First-principles data

Q: What does HSE06 on r2SCAN geometries give for an O atom (bonded to 2 Ga and 1 Zn; 2.82 Å from the defect) at interstitial H (charge -1; as H on metal; nearest metals Ga at 1.6 Å, Zn at 1.7 Å, In at 3.3 Å, Ga at 3.4 Å and In at 3.4 Å) in low-density non-crystalline InGaZnO₄ (mass density 5.24 g/cm³) (remark: such values missed their lab check; a learned potential made the glass; usually not the lowest form at this charge; the sign means little, as η is near 1)?
A: The oxygen-17 quadrupolar coupling C_Q is 4.09 MHz.